{"formula": "amorphous Ta2O5", "case": "reaction Ta-O + HF → Ta-F + H-O of one molecule with one Ta-O bond, at one 2.07 Å bond picked as typical, with the attacked Ta bonded to 6 O, and the leaving O to 3 Ta at angles of 106° and 106° to the bond, at the transition state", "xc": "r²SCAN+rVV10", "remark": "a learned potential made the glass; other bonds change too; the attacked bond doesn't fully break; a higher saddle may lie on the way", "imaginary frequency ν‡ with the rest of the glass network frozen [cm⁻¹]": 235, "Ta–O distance for the scissile bond (attacked to departing atom) [Å]": 2.09, "separation between the Ta under attack and the incoming molecule's F [Å]": 2.09, "internuclear distance r from the transferred H to the F of the attacking molecule [Å]": 2.59, "distance between the leaving O and the transferred H [Å]": 1.17}
{"formula": "non-crystalline Sc2O3", "case": "reaction Sc-O + H2O → Sc-OH + H-O of one molecule with one Sc-O bond, transition state at one 2.02 Å bond chosen for its low TS energy, attacked Sc coordinated by 6 O, leaving O by 3 Sc at 98° and 123° to that bond", "xc": "r²SCAN+rVV10", "remark": "a learned potential made the glass; other bonds change too; the attacked bond doesn't fully break", "imaginary frequency ν‡ with the rest of the glass network frozen [cm⁻¹]": 120, "Sc–O distance for the scissile bond (attacked to departing atom) [Å]": 2.21, "separation between the Sc under attack and the incoming molecule's O [Å]": 2.22, "internuclear distance r from the transferred H to the O of the attacking molecule [Å]": 1.09, "distance between the leaving O and the transferred H [Å]": 1.32}
{"formula": "amorphous SiO2 (OH/Si = 1/6, modeled as Si36O75H6)", "case": "reaction Si-OH + H2O → Si-OH + H2O of one molecule with one Si-OH bond, at one 1.6 Å bond picked as typical, with the attacked Si bonded to 4 O, and the leaving O to 1 H and 1 Si at an angle of 126° to the bond, at the transition state", "xc": "r²SCAN+rVV10", "remark": "the glass is a bond-switching model", "imaginary frequency ν‡ with the rest of the glass network frozen [cm⁻¹]": 983, "Si–O distance for the scissile bond (attacked to departing atom) [Å]": 1.78, "separation between the Si under attack and the incoming molecule's O [Å]": 1.81, "internuclear distance r from the transferred H to the O of the attacking molecule [Å]": 1.29, "distance between the leaving O and the transferred H [Å]": 1.14}
{"formula": "amorphous TiSi2O6", "case": "reaction Ti-O + H2O → Ti-OH + H-O of one molecule with one Ti-O bond, at one 1.81 Å bond picked as typical, with the attacked Ti bonded to 4 O, and the leaving O to 1 Si and 1 Ti at an angle of 155° to the bond, at the transition state", "xc": "r²SCAN+rVV10", "remark": "a learned potential made the glass; the attacked bond doesn't fully break", "imaginary frequency ν‡ with the rest of the glass network frozen [cm⁻¹]": 634, "Ti–O distance for the scissile bond (attacked to departing atom) [Å]": 2.12, "separation between the Ti under attack and the incoming molecule's O [Å]": 1.96, "internuclear distance r from the transferred H to the O of the attacking molecule [Å]": 1.24, "distance between the leaving O and the transferred H [Å]": 1.17}
{"formula": "non-crystalline SrTiO3", "case": "reaction Ti-O + H2O → Ti-OH + H-O of one molecule with one Ti-O bond, at one 1.76 Å bond picked for a low transition state, with the attacked Ti bonded to 5 O, and the leaving O to 1 Ti and 2 Sr at angles of 96° and 141° to the bond, at the transition state", "xc": "r²SCAN+rVV10", "remark": "a learned potential made the glass; other bonds change too; the attacked bond doesn't fully break", "imaginary frequency ν‡ with the rest of the glass network frozen [cm⁻¹]": 620, "Ti–O distance for the scissile bond (attacked to departing atom) [Å]": 1.84, "separation between the Ti under attack and the incoming molecule's O [Å]": 2.83, "internuclear distance r from the transferred H to the O of the attacking molecule [Å]": 1.24, "distance between the leaving O and the transferred H [Å]": 1.20}
{"formula": "fluorosilicate glass (SiOF) with 7 atomic percent fluorine (model composition Si36F8O68)", "case": "reaction Si-O + HF → Si-F + H-O of one molecule with one Si-O bond, at the saddle point for breaking a typical 1.63 Å bond between the Si under attack (4 O neighbors) and the leaving O (2 Si neighbors, bond angle 130°)", "xc": "r²SCAN+rVV10", "remark": "the glass is a bond-switching model", "imaginary frequency ν‡ with the rest of the glass network frozen [cm⁻¹]": 302, "Si–O distance for the scissile bond (attacked to departing atom) [Å]": 1.77, "separation between the Si under attack and the incoming molecule's F [Å]": 2.02, "internuclear distance r from the transferred H to the F of the attacking molecule [Å]": 1.26, "distance between the leaving O and the transferred H [Å]": 1.10}
{"formula": "amorphous hydrogenated silicon carbonitride (a-SiCN:H) containing 39 at.% hydrogen (Si36N22C28H54 model)", "case": "reaction Si-N + H2 → Si-H + H-N of one molecule with one Si-N bond, at one 1.77 Å bond picked for a low product, with the attacked Si bonded to 1 H, 1 N and 2 C, and the leaving N to 1 H and 2 Si at angles of 114° and 121° to the bond, at the transition state", "xc": "r²SCAN+rVV10", "remark": "the glass is a bond-switching model", "imaginary frequency ν‡ with the rest of the glass network frozen [cm⁻¹]": 905, "Si–N distance for the scissile bond (attacked to departing atom) [Å]": 1.94, "Si(attacked)–H(attacking, from the molecule) distance [Å]": 1.90, "H(attacking)–H(transferred) distance [Å]": 1.22, "distance between the leaving N and the transferred H [Å]": 1.16}
{"formula": "Si30C10O55H30 model of organosilicate glass (SiCOH) with a methyl-to-silicon ratio of 1:3", "case": "reaction Si-O + H2 → Si-H + H-O of one molecule with one Si-O bond, at one 1.63 Å bond picked for a low product, with the attacked Si bonded to 3 O and 1 C, and the leaving O to 2 Si at an angle of 145° to the bond, at the transition state", "xc": "r²SCAN+rVV10", "remark": "the glass is a bond-switching model", "imaginary frequency ν‡ with the rest of the glass network frozen [cm⁻¹]": 716, "Si–O distance for the scissile bond (attacked to departing atom) [Å]": 1.93, "Si(attacked)–H(attacking, from the molecule) distance [Å]": 1.68, "H(attacking)–H(transferred) distance [Å]": 1.18, "distance between the leaving O and the transferred H [Å]": 1.09}
{"formula": "hydrogenated amorphous silicon carbonitride (SiCN:H) with 21% H (modelled as Si46N32C26H28)", "case": "reaction Si-N + H2O → Si-OH + H-N of one molecule with one Si-N bond, at one 1.79 Å bond picked as typical, with the attacked Si bonded to 4 N, and the leaving N to 3 Si at angles of 115° and 124° to the bond, at the transition state", "xc": "r²SCAN+rVV10", "remark": "the glass is a bond-switching model", "imaginary frequency ν‡ with the rest of the glass network frozen [cm⁻¹]": 390, "Si–N distance for the scissile bond (attacked to departing atom) [Å]": 2.08, "separation between the Si under attack and the incoming molecule's O [Å]": 1.90, "internuclear distance r from the transferred H to the O of the attacking molecule [Å]": 1.21, "distance between the leaving N and the transferred H [Å]": 1.22}
{"formula": "amorphous SiO_x network with stoichiometry x = 1.75 (represented by Si40O70)", "case": "reaction Si-O + H2O → Si-OH + H-O of one molecule with one Si-O bond, at the top of the barrier, for one 1.63 Å bond picked for a low TS, first shell of attacked Si: 4 O, of leaving O: 2 Si, angle at that O: 137°", "xc": "r²SCAN+rVV10", "remark": "the glass is a bond-switching model", "imaginary frequency ν‡ with the rest of the glass network frozen [cm⁻¹]": 885, "Si–O distance for the scissile bond (attacked to departing atom) [Å]": 1.93, "separation between the Si under attack and the incoming molecule's O [Å]": 1.76, "internuclear distance r from the transferred H to the O of the attacking molecule [Å]": 1.15, "distance between the leaving O and the transferred H [Å]": 1.28}
{"formula": "amorphous SiOCN with 11% H (modelled as Si40O40N18C10H14)", "case": "reaction Si-O + H2O → Si-OH + H-O of one molecule with one Si-O bond, at one 1.66 Å bond picked as typical, with the attacked Si bonded to 2 O, 1 N and 1 C, and the leaving O to 2 Si at an angle of 120° to the bond, at the transition state", "xc": "r²SCAN+rVV10", "remark": "the glass is a bond-switching model; the attacked bond doesn't fully break", "imaginary frequency ν‡ with the rest of the glass network frozen [cm⁻¹]": 950, "Si–O distance for the scissile bond (attacked to departing atom) [Å]": 1.83, "separation between the Si under attack and the incoming molecule's O [Å]": 1.79, "internuclear distance r from the transferred H to the O of the attacking molecule [Å]": 1.33, "distance between the leaving O and the transferred H [Å]": 1.13}
{"formula": "non-crystalline GeS2", "case": "reaction S-S + HF → S-F + H-S of one molecule with one S-S bond, at one 2.05 Å bond picked as typical, with the attacked S bonded to 1 S and 1 Ge, and the leaving S to 2 S at an angle of 107° to the bond, at the transition state", "xc": "r²SCAN+rVV10", "remark": "a learned potential made the glass; other bonds change too; the highest of 2 saddles; a higher saddle may lie on the way", "imaginary frequency ν‡ with the rest of the glass network frozen [cm⁻¹]": 921, "separation between the attacked S and the departing S [Å]": 2.75, "separation between the S under attack and the incoming molecule's F [Å]": 1.73, "internuclear distance r from the transferred H to the F of the attacking molecule [Å]": 2.80, "distance between the leaving S and the transferred H [Å]": 1.74}